{"compound": "amorphous SiO2 surface with an OH density of 4.1 nm⁻²", "system": "reaction O-H* + HfI4 → O-HfI3* + HI at a full inhibitor layer of acetic acid (bound by AcOH + OH* → C2H3O2* + H2O; 3.4 per nm²), simulation cell cross-section 1.45 nm²", "method": "r²SCAN+rVV10", "remark": "an unconfirmed saddle; one patch of a glass that a learned potential made; the slab has a lower form", "length of the reacting H–I bond in the transition-state structure [angstrom]": 3.96, "length of the reacting Hf–O bond in the transition-state structure [angstrom]": 2.46, "length of the reacting O–H bond in the transition-state structure [angstrom]": 0.96, "length of the reacting Hf–I bond in the transition-state structure [angstrom]": 4.76}
{"compound": "amorphous In-Ga-Zn oxide (In:Ga:Zn = 2:1:2)", "system": "In atom (bonded to 5 O and 1 H; to 6 O without the defect; 2.05 Å from the defect) at an O vacancy holding two H (charge 0; as two H on metals; the missing O was bonded to 2 In and 2 Zn; nearest metals In at 2.2 Å, In at 2.2 Å, Zn at 2.6 Å, Zn at 3.1 Å and In at 3.7 Å)", "method": "r²SCAN", "remark": "not checked against measurements; a learned potential made the glass; with the core hole its sign may differ", "initial-state chemical shift of the In 1s binding energy from its mean in the defect-free film [eV]": -0.08, "initial-state indium 1s core-electron binding energy minus that of the same atom without the defect [eV]": 0.09}
{"compound": "decomposition step of surface-bound cyclic CCCH2CH2CCHCH2CH to cyclic CCCH2CHCCHCH2CH plus adsorbed H on Ir(111)", "method": "rev-vdW-DF2", "remark": "this method missed its lab check", "transition-state energy relative to the adsorbed reactant [eV]": 0.71}
{"compound": "initially bare (10-10)-oriented GaN after a surface uptake of 3.0 × 10¹⁴ HCl/cm²", "system": "0.99 nm^2 surface supercell", "method": "r²SCAN+rVV10", "remark": "from a provisional projection", "mean H-N ICOHP for added H bonded to 1 N [eV]": -8.64, "average H–N ICOBI of added H atoms coordinated to 1 N": 0.84}
{"compound": "InGaZnO4", "space_group": "P2/m", "system": "Hf on In's site next to interstitial O, Ga and Zn ordered in rows, charge +2, spin 1/2, on the In site with 6 O at a mean 2.19 Å, about Cs symmetry, nucleus: O with 1 Zn at 2.03 Å, 1 Hf at 2.17 Å and 2 In at 2.17 to 2.19 Å, 2.67 Å from the atom with the most spin, mean of 2 alike", "method": "DD-PBE0 on HSE06 geometries", "remark": "the sign means little, as η is near 1", "nuclear quadrupole coupling constant of ¹⁷O [MHz]": 0.53}
{"compound": "gas-phase electron-impact dissociative ionization GaCl(NH2) + e⁻ → Cl⁺ + Ga(NH2) + 2e⁻", "method": "CCSD(T)//ωB97X-D3(BJ)", "remark": "not checked against measurements", "thermodynamic threshold (T = 0 K) [eV]": 15.28}
{"compound": "perovskite compound CaHfO3", "system": "P21/m phase, (001) film, biaxial strain of +2%", "method": "r²SCAN+rVV10", "remark": "not checked against measurements", "strain energy relative to the unstrained cell [meV per formula unit]": 56.3, "⟨σ∥⟩ (tension positive) [GPa]": 7.0}
{"compound": "α-quartz GeO2", "space_group": "P3121", "system": "N on O's site, charge +1, spin 1, about C1 symmetry, nucleus: O with 2 Ge at 1.72 to 1.76 Å, 2.85 Å from the atom with the most spin", "method": "r²SCAN on HSE06 geometries", "remark": "a lower, rearranged state exists; in a test radical the isotropic part was over 25% off the all-electron value", "isotropic hyperfine parameter a for ¹⁷O [MHz]": -2.08, "b(¹⁷O) in A∥ = a + 2b [MHz]": -2.27}